Simulation summary

splitting of surface-bound Si2H6 into 2 surface-bound SiH3 fragments on molybdenum(110) with a pre-existing bromine coverage of 3.6 atoms per nm², lateral cell area: 1.12 nm² / harmonic transition-state theory on rev-vdW-DF2 (remark: this method missed its lab check on clean surfaces' barriers; an adsorbed state may be short-lived; the barrier may be far too high, as the path may not begin at the reactant's lowest pose; only an estimate, as no saddle converged) / log10 of the reverse rate coefficient in s⁻¹ per surface site at 300 °C, for unit coverages of the reacting species 4.8